Computed values

| Crystal | System | Method | Remark | Ta 4f7/2 BE (vs. E$_F$, one-point calibration to experiment) [eV] | XPS chemical shift of Ta 4f7/2 from the substrate component [eV] |
|---|---|---|---|---|---|
| bare Ta(110) slab | surface Ta atom (bonded to 10 Ta, and to Cl and Al of the adsorbate; 0.1 Å above the adsorbate-free surface's top heavy atom; one of 2 alike) beside the adsorbed product of the step AlCl3 → AlCl2* + Cl*, surface concentration Γ = 0.81 nm⁻² | PBEsol ΔSCF on r²SCAN+rVV10 geometries | its lab check passed, but had no case like this; the product may have lower forms | 22.06 | 0.50 |